DFT results

diamond cubic Si, tin-carbon pair (Sn(Si)–C(i)), net spin 0 μB at charge 0 and 1 μB at charge -1 by r²SCAN (remark: such values missed their lab check) → relaxation energy (charge 0, from the geometry of charge -1) 0.09 eV, Huang Rhys factor (charge 0, from the geometry of charge -1) 3.9, effective phonon energy (charge 0, along the 0/-1 configuration coordinate) 22 meV, relaxation energy (charge -1, from the geometry of charge 0) 0.07 eV, Huang Rhys factor (charge -1, from the geometry of charge 0) 3.5, effective phonon energy (charge -1, along the 0/-1 configuration coordinate) 19 meV